{"compound": "silver hydrogen phosphate", "space_group": "#151", "method": "DFT (r2SCAN)", "mean Bader charge on silver atoms [e]": 0.70, "mean Bader charge on hydrogen atoms [e]": 0.67, "mean Bader charge on phosphorus atoms [e]": 3.86, "mean Bader charge on oxygen atoms [e]": -1.48}